Calculated properties

low-density amorphous structure of InGaZnO4 at 4.75 grams per cubic centimetre, O atom (bonded to 2 In and 1 Ga; 3.87 Å from the defect) at an O vacancy holding two H (charge +2; as one H on metal and a hydroxyl; the missing O was bonded to 1 Ga and 2 Zn; nearest metals Ga at 1.8 Å, Zn at 2.5 Å, Zn at 2.8 Å, In at 3.1 Å and Ga at 3.7 Å)
functional: LAK on r2SCAN geometries
remark: such values missed their lab check; a learned potential made the glass
¹⁷O NMR quadrupolar coupling parameter C_Q: -4.09 MHz

alpha-Ga2O3 in R-3c, Gd on Ga's site
functional: HSE06 hybrid DFT
remark: a charge may not be stable
zero-phonon line (ZPL) for electron capture at q = +1: 4.14 eV
reorganization energy for electron capture by the q = +1 defect: 1.41 eV
mean energy of the phonons coupled to electron capture by a center of charge +1: 63 meV
S (Huang–Rhys, lower bound) for e⁻ capture at q = +1: 22.6
classical NMP barrier (e⁻ capture, initial charge state +1): 1.32 eV
photoluminescence peak energy for radiative recombination of a conduction-band electron with the defect in charge state +1: 2.73 eV

HCOOH on H-precovered Co(0001) at one monolayer, H in fcc hollows, molecular adsorption, coverage 1.19 nm⁻²
functional: r2SCAN+rVV10
remark: at best metastable, as a reacted form is lower in r2SCAN+rVV10
sum of the net atomic Bader charges over the adsorbate: -0.02 e
ΔΦ_ads: -0.16 eV
size of the Hirshfeld-partitioned spin moment on the adsorbed species: 0.00 μ_B

freestanding (0001)-oriented film of wurtzite AlN (P63mc, 6 cation layers thick), (2×2) cell, Cl⁻(ads) on the + face, H⁺(ads) on the − face, 3 of each per 33 Å²
functional: r2SCAN+rVV10
remark: not checked against measurements; rough
singlet-to-triplet excitation energy: 4.6 eV

Ru(cyclo[CH2CHCHCHCHCH])(CO)3 adsorbed on Ru(0001) precovered with 10.1 O per nm², 1.59 nm² cell
functional: rev-vdW-DF2
Bader net charge Q_ads: 0.34 e
work-function difference between the surface with and without the adsorbate: -1.21 eV
highest adsorbate normal-mode frequency (harmonic approximation): 3119 cm-1

the gas-phase abstraction Mo(N(CH3)2)4 + OH → Mo(CH3NCH2)(N(CH3)2)3 + H2O
functional: PBE0-D3(BJ)//ωB97X-D3(BJ)
remark: the same calculation in ωB97M-V missed its lab check on transition metals' reaction enthalpies
ΔHr(T = 298 K): -196.8 kJ/mol

amorphous HfO2 surface with an OH density of 6.7 nm⁻², reaction [C4H10O3P]H* + Hf(OtBu)4 → [C4H10O3P]Hf(OtBu)3* + tBuOH (Hf(OtBu)4 = tetrakis(tert-butoxo)hafnium) at a full inhibitor layer of butylphosphonic acid (bound by BuPO3H2 + OH* → PC4H10O3* + H2O; 3.3 per nm²), surface cell area 1.19 nm², p = 10 Pa
functional: transition-state theory on HSE06-D3(BJ)//r2SCAN+rVV10
remark: not checked against measurements; crowded by its periodic images; one patch of a glass that a learned potential made; with estimated vibrations
log10 of the net rate per site in s⁻¹ at 150 °C, for this reaction in the absence of competing ones: -12.7
log10 of the net rate per site in s⁻¹ at 250 °C, for this reaction in the absence of competing ones: -11.6
log10 of the net rate per site in s⁻¹ at 350 °C, for this reaction in the absence of competing ones: -10.8

amorphous SiO2 with 4.1 OH per nm², tricarbonyl(trimethylenemethane)ruthenium adsorbed on a full inhibitor layer of 2,2,6,6-tetramethyl-3,5-heptanedione (enol) (bound by Hthd + OH* → C11H19O2* + H2O; 1.4 per nm²), less one molecule per cell,, 1.45 nm² cell
functional: transition-state theory on rev-vdW-DF2//r2SCAN+rVV10
remark: not checked against measurements; one patch of a glass that a learned potential made; the slab has a lower form; with estimated vibrations
kB T² d ln k_des/dT for molecular desorption at 250 °C: 0.58 eV
150 °C rate constant for desorption as the intact molecule, as log10(k/s⁻¹): 10.6
250 °C rate constant for desorption as the intact molecule, as log10(k/s⁻¹): 12.0
350 °C rate constant for desorption as the intact molecule, as log10(k/s⁻¹): 12.8